Compound, System, Theory, Remark, Segregation energy from its most stable site in bulk Cu (negative if bound) (most stable site) [eV]
aluminum-containing Σ = 3 (112)[1-10] symmetrical tilt boundary in face-centred cubic Cu, 1.6 solutes per nm² of boundary, PBEsol, the same calculation in r2SCAN missed its lab check, -0.11